Nb2RuTe4 (space group C2/m) | DFT-PBEsol (remark: without LO-TO splitting) | highest zone-center phonon: 252 cm-1
orthorhombic ZnIrLa (space group Pnma) | DFT-PBEsol (remark: without LO-TO splitting) | highest zone-center phonon: 179 cm-1
tetragonal Ga3Cs2 (space group I4/mmm) | PET-MAD-S 1.6 (machine-learned potential) (remark: without LO-TO splitting) | highest zone-center phonon: 253 cm-1
tetragonal Zr3Hf2C2N3 (space group I4/mmm) | DFT-PBEsol (remark: without LO-TO splitting) | highest zone-center phonon: 590 cm-1
cubic Al2Y6N (space group Fm-3m) | DFT-PBEsol (remark: without LO-TO splitting) | highest zone-center phonon: 423 cm-1
Sc5PtNi4 (space group P4/mmm) | DFT-PBEsol (remark: without LO-TO splitting) | highest zone-center phonon: 289 cm-1
SrLa2Sn2 (space group P4/mbm) | DFT-PBEsol (remark: without LO-TO splitting) | highest zone-center phonon: 146 cm-1
trigonal NiPd2Sc3 (space group P-3m1) | SevenNet-0 (machine-learned potential) (remark: without LO-TO splitting) | highest zone-center phonon: 187 cm-1
Mg7Pd2Ag (space group P3m1) | MACE-MPA-0 (machine-learned potential) (remark: without LO-TO splitting) | highest zone-center phonon: 292 cm-1
tetragonal SnTaTi (space group I4/mmm) | PET-OMAD-S (machine-learned potential) (remark: without LO-TO splitting) | highest zone-center phonon: 259 cm-1
rhombohedral ZnCd4S5 (space group R3m) | DFT-PBEsol (remark: without LO-TO splitting) | highest zone-center phonon: 323 cm-1
rhombohedral Zn4SSe2Te (space group R3m) | Stillinger-Weber (force field) (remark: without LO-TO splitting) | highest zone-center phonon: 424 cm-1